Calculated properties

## Be<sub>2</sub>BiCsCl<sub>8</sub> [R-3, no. 148]
r2SCAN+rVV10 results
unsigned quadrupole coupling constant (QCC) of Bi: 4.12 MHz
frequency of the uppermost Bi NQR line: 0.687 MHz
electric field gradient V<sub>zz</sub> at Be: -0.40 ×10²¹ V/m²
electric field gradient asymmetry η at the beryllium nucleus: 0.00
unsigned quadrupole coupling constant (QCC) of Be: 0.506 MHz
frequency of the uppermost Be NQR line: 0.253 MHz

## Sn<sub>3</sub>Au<sub>8</sub>Sr<sub>2</sub>Ba [C2/m, no. 12]
DFT-r2SCAN results
unsigned quadrupole coupling constant (QCC) of Sr: 9.51 MHz
frequency of the uppermost Sr NQR line: 1.57 MHz

## MgAg6Al2 [C2/c]
DFT-r2SCAN results
unsigned quadrupole coupling constant (QCC) of Al: 1.64 MHz
frequency of the uppermost Al NQR line: 0.473 MHz

## NiSrBN [P4/nmm, no. 129]
DFT-r2SCAN results
unsigned quadrupole coupling constant (QCC) of Ni: 9.45 MHz
frequency of the uppermost Ni NQR line: 4.72 MHz
electric field gradient V<sub>zz</sub> at B: -2.19 ×10²¹ V/m²
electric field gradient asymmetry η at the boron nucleus: 0.00
unsigned quadrupole coupling constant (QCC) of B: 2.15 MHz
frequency of the uppermost B NQR line: 1.07 MHz